DFT results

PBEsol+DMFT run on strontium nickel hydride Sr2NiH4 (space group No. 139) finished: maximum PM-phase persistent d-shell moment = 0.048 Bohr magnetons, maximum equal-time d-shell moment = 0.847 Bohr magnetons
PBEsol+DMFT run on W3VS7Se (space group No. 156), Te substituting for Se (Te(Se)), 1 in 4 finished: maximum PM-phase persistent d-shell moment = 0.508 Bohr magnetons, maximum equal-time d-shell moment = 1.836 Bohr magnetons